formula & space group & system & functional & average nearest-neighbor distance ⟨d$_{NN}$⟩ [angstrom] & film thickness measured between the outermost atomic centers [angstrom] & minimum nearest-neighbour distance [angstrom] \\
\hline
MgZn$_{4}$Se$_{4}$Te & Imm2 & (010) surface, thickness t = 4.1 Å & hybrid DFT (HSE06) & 2.420 & 2.759 & 2.373 \\
YInBi$_{2}$ intermetallic & P4/mmm & (110) surface, thickness t = 8.8 Å & DFT (r2SCAN) & 3.180 & 6.089 & 3.073 \\